DFT (r2SCAN) run on Li2ZnSnS4 [Pc, #7] finished: λ (r2SCAN, 0.05 holes/atom) = 0.303, logarithmic average phonon frequency ω_log at 0.05 holes per atom in r2SCAN = 11.2 meV, Tc (anisotropic, r2SCAN, 0.05 holes/atom) = 0.0 K, SC transition temperature (r2SCAN, hole-doped, 0.05 h⁺/atom) = 0.0 K
DFT (r2SCAN) run on K2SiAs2 [Ibam, #72] finished: λ (r2SCAN, 0.05 holes/atom) = 0.101, logarithmic average phonon frequency ω_log at 0.05 holes per atom in r2SCAN = 14.9 meV, Tc (anisotropic, r2SCAN, 0.05 holes/atom) = 0.0 K, SC transition temperature (r2SCAN, hole-doped, 0.05 h⁺/atom) = 0.0 K
DFT (r2SCAN) run on AgCuHgSnTe4 [I-4, #82] finished: λ (r2SCAN, 0.05 holes/atom) = 0.144, logarithmic average phonon frequency ω_log at 0.05 holes per atom in r2SCAN = 5.9 meV, Tc (anisotropic, r2SCAN, 0.05 holes/atom) = 0.0 K, SC transition temperature (r2SCAN, hole-doped, 0.05 h⁺/atom) = 0.0 K
DFT (r2SCAN) run on MgHg4S5 [I-4m2, #119] finished: λ (r2SCAN, 0.05 holes/atom) = 0.154, logarithmic average phonon frequency ω_log at 0.05 holes per atom in r2SCAN = 6.5 meV, Tc (anisotropic, r2SCAN, 0.05 holes/atom) = 0.0 K, SC transition temperature (r2SCAN, hole-doped, 0.05 h⁺/atom) = 0.0 K
DFT (r2SCAN) run on Cu2CdSiTeS3 [Cm, #8] finished: λ (r2SCAN, 0.05 holes/atom) = 0.141, logarithmic average phonon frequency ω_log at 0.05 holes per atom in r2SCAN = 15.1 meV, Tc (anisotropic, r2SCAN, 0.05 holes/atom) = 0.0 K, SC transition temperature (r2SCAN, hole-doped, 0.05 h⁺/atom) = 0.0 K
DFT (r2SCAN) run on orthorhombic PdSe2 [Pbca, #61] finished: λ (r2SCAN, 0.05 holes/atom) = 0.148, logarithmic average phonon frequency ω_log at 0.05 holes per atom in r2SCAN = 4.8 meV, Tc (anisotropic, r2SCAN, 0.05 holes/atom) = 0.0 K, SC transition temperature (r2SCAN, hole-doped, 0.05 h⁺/atom) = 0.0 K
DFT (r2SCAN) run on Ag2Se [Pnma, #62] finished: λ (r2SCAN, 0.05 holes/atom) = 0.283, logarithmic average phonon frequency ω_log at 0.05 holes per atom in r2SCAN = 7.5 meV, Tc (anisotropic, r2SCAN, 0.05 holes/atom) = 0.0 K, SC transition temperature (r2SCAN, hole-doped, 0.05 h⁺/atom) = 0.0 K
DFT (r2SCAN) run on Ag2GeTe2Se [Cmc21, #36] finished: λ (r2SCAN, 0.05 holes/atom) = 0.314, logarithmic average phonon frequency ω_log at 0.05 holes per atom in r2SCAN = 5.2 meV, Tc (anisotropic, r2SCAN, 0.05 holes/atom) = 0.0 K, SC transition temperature (r2SCAN, hole-doped, 0.05 h⁺/atom) = 0.0 K
DFT (r2SCAN) run on Cu2SnSe2S [Cmc21, #36] finished: λ (r2SCAN, 0.05 holes/atom) = 0.143, logarithmic average phonon frequency ω_log at 0.05 holes per atom in r2SCAN = 11.9 meV, Tc (anisotropic, r2SCAN, 0.05 holes/atom) = 0.0 K, SC transition temperature (r2SCAN, hole-doped, 0.05 h⁺/atom) = 0.0 K
DFT (r2SCAN) run on Cu2CdGeSe2S2 [C2, #5] finished: λ (r2SCAN, 0.05 holes/atom) = 0.13, logarithmic average phonon frequency ω_log at 0.05 holes per atom in r2SCAN = 12.2 meV, Tc (anisotropic, r2SCAN, 0.05 holes/atom) = 0.0 K, SC transition temperature (r2SCAN, hole-doped, 0.05 h⁺/atom) = 0.0 K
DFT (r2SCAN) run on GeIrS [P21/c, #14] finished: λ (r2SCAN, 0.05 holes/atom) = 0.504, logarithmic average phonon frequency ω_log at 0.05 holes per atom in r2SCAN = 21.3 meV, Tc (anisotropic, r2SCAN, 0.05 holes/atom) = 2.9 K, SC transition temperature (r2SCAN, hole-doped, 0.05 h⁺/atom) = 2.8 K
DFT (r2SCAN) run on KSnAs [P63mc, #186] finished: λ (r2SCAN, 0.05 holes/atom) = 0.254, logarithmic average phonon frequency ω_log at 0.05 holes per atom in r2SCAN = 10.1 meV, Tc (anisotropic, r2SCAN, 0.05 holes/atom) = 0.0 K, SC transition temperature (r2SCAN, hole-doped, 0.05 h⁺/atom) = 0.0 K
DFT (r2SCAN) run on CdGa4Sb4Se [R3m] finished: λ (r2SCAN, 0.05 holes/atom) = 0.262, logarithmic average phonon frequency ω_log at 0.05 holes per atom in r2SCAN = 12.9 meV, Tc (anisotropic, r2SCAN, 0.05 holes/atom) = 0.0 K, SC transition temperature (r2SCAN, hole-doped, 0.05 h⁺/atom) = 0.0 K
DFT (r2SCAN) run on AlSe [R3m, #160] finished: λ (r2SCAN, 0.05 holes/atom) = 0.369, logarithmic average phonon frequency ω_log at 0.05 holes per atom in r2SCAN = 11.6 meV, Tc (anisotropic, r2SCAN, 0.05 holes/atom) = 0.3 K, SC transition temperature (r2SCAN, hole-doped, 0.05 h⁺/atom) = 0.3 K
DFT (r2SCAN) run on AgZnInSe3 [Cm] finished: λ (r2SCAN, 0.05 holes/atom) = 0.099, logarithmic average phonon frequency ω_log at 0.05 holes per atom in r2SCAN = 10.9 meV, Tc (anisotropic, r2SCAN, 0.05 holes/atom) = 0.0 K, SC transition temperature (r2SCAN, hole-doped, 0.05 h⁺/atom) = 0.0 K
DFT (r2SCAN) run on Ca3AsP2 [P-62m, #189] finished: λ (r2SCAN, 0.05 holes/atom) = 0.20, logarithmic average phonon frequency ω_log at 0.05 holes per atom in r2SCAN = 20.1 meV, Tc (anisotropic, r2SCAN, 0.05 holes/atom) = 0.0 K, SC transition temperature (r2SCAN, hole-doped, 0.05 h⁺/atom) = 0.0 K